Calculated properties

1. HfGeSi$_2$N$_4$O$_2$ (space group P1): LDA average distance d$_{avg}$ from Hf to the 4 nearest atoms 2.002 Å
2. Hf$_3$GeSi$_2$N$_8$ (space group Pm): PBEsol average distance d$_{avg}$ from Hf to the 4 nearest atoms 2.016 Å